Computed values

formula  symmetry  functional  result
CuNiGe3O8  Cm  hybrid DFT (HSE06)  mean distance from Ni to its 5 nearest neighbours 2.045 Å; mean distance from Cu to its 5 nearest neighbours 2.040 Å
Sr2Ni3AuZn4  Amm2  DFT (r2SCAN)  mean distance from Ni to its 5 nearest neighbours 2.449 Å